DFT results

At the PET-MAD, harmonic, on a structure that the potential relaxed and DFT didn't level, ThPb₅K₃F₁₇ [Pm] (element: F) shows a highest Γ-point phonon frequency without LO-TO splitting (machine-learning potential) of 453 cm-1, a minimum phonon frequency over cell-doubling q-points with a machine-learned interatomic potential (negative values denote imaginary frequencies) of 11 cm-1, a phonon ω_max (MLIP) of 460 cm-1, an average vibrational frequency calculated with a machine-learned force field of 180 cm-1, an upper edge divided by lower edge of the lowest-frequency gap in the phonon spectrum computed with a machine-learning force field (1 without a gap) of 1.15 and a zero-point energy from a machine-learned potential of 33.5 meV per atom.